First-principles data

Formula & System & Functional & Remark & Core-level In 3d binding-energy shift (relative to its element's mean in the defect-free film) [eV] \\
\hline
low-density amorphous InGaZnO₄ (4.75 g/cm³) & In atom (with a share of the trapped electrons; neighbours O at 2.12, 2.17 and 2.22 Å; H at 2.22 Å; nearest metal In at 2.92 Å; 1.65 Å from the defect) at an O vacancy holding one H (charge -1; as H on metal; the missing O was bonded to 3 In; nearest metals In at 1.7 Å, In at 1.7 Å, In at 2.2 Å, Zn at 3.1 Å and Zn at 3.3 Å) & HSE06 ΔSCF on r2SCAN geometries & not checked against measurements; a learned potential made the glass; it may ionize in a larger cell; metals trap two of the electrons, and in HSE06 such forms are almost never as stable as charge +1; without the cell's charged background, about 0.2 eV higher per unit of positive charge & -0.83 \\